HISS gives RbYSTe in R3m a calculated minimum direct band gap of 3.252 eV, a harmonic mean of the directional hole effective masses of 0.438 mₑ, a G<sub>VRH</sub> of 23.54 GPa, a Hill-averaged Young's modulus of 58.46 GPa, an elastic modulus C<sub>11</sub> of 74.20 GPa and an elastic modulus C<sub>12</sub> of 20.99 GPa.